Simulation summary

| Compound | Symmetry | Case | Method | V/N [Å3/atom] |
|---|---|---|---|---|
| InGa3Ge4O14 | R-3m | - | DFT (PBEsol) | 9.9 |
| TiWN2 | P-6m2 | - | r2SCAN+SOC | 11.4 |
| Zr3Ga | Pm-3n | - | r2SCAN meta-GGA | 20.8 |
| AgIn2Sn | P4mm | - | PET-OMat-S (machine-learned potential) | 24.7 |
| SrMg7O8 | P3m1 | - | HSE06 hybrid DFT | 12.9 |
| NiAgIn4 | P4/mmm | at 6 GPa | HSE06 hybrid DFT | 20.3 |
| NICl | P-1 | - | vdW-DF-cx | 27.6 |
| CdHg2Zn2Te5 | I-4m2 | - | Stillinger-Weber (force field) | 31.5 |